First-principles data

Within r2SCAN on r2SCAN+rVV10 geometries, an O atom (in C13H17HfO4; bonded to C and Hf; accepting an H bond from O) of the adsorbed product of the step O-Hf(MeCp)2(OMe)* + O3 → O-Hf(MeCp)(OMe)(MeCpO3)* (earlier: Hf(MeCp)2Me(OMe) binds at O-H and loses Me as CH4) on low-cristobalite SiO₂ (101) facet terminated by single silanols at 4.9/nm² (at a coverage of 0.61/nm²) (remark: the product may have lower forms) is found to have an O Bader charge (ground state) of -1.22 e, an O Bader charge (core-hole state, incl. hole charge) of -0.72 e and an increase in the adsorbate's Bader electron population with the core hole (an overestimate of the charge transfer) of 0.15.